Simulation summary

Formula  Space group  Case  Method  Calculated surface band gap [eV]
CaLa4O13Si3  P63  (10-10) surface, top layer O, then O and SiO  r²SCAN  3.63
FeK3O3  C2/m  (110) surface, top layer O, then K  r2SCAN+U  2.23
SiTe2  I-42d  (001) surface, top layer a half layer of Te, then Si  r2SCAN+rVV10  1.06
Bi2S2Se  Immm  (101) surface, top layer Bi, then S  r2SCAN+rVV10  1.05
AlBaGaTe4  P4/nbm  (110) surface, top layer a half layer of Ba, then Te  r2SCAN+rVV10  1.30
Hf2N2O  I4/mmm  (101) surface, top layer N, then Hf  r²SCAN  2.35
LT-Mo2O8Zr  -  (120) surface, top layer O, then O, O (out of MoO), a half layer of O, MoO, Mo (out of MoO), Zr and O  r²SCAN  2.76
O5Sc2Sr3Te  P4/mmm  (102) surface, top layer a half layer of Sr, then O  r²SCAN  1.68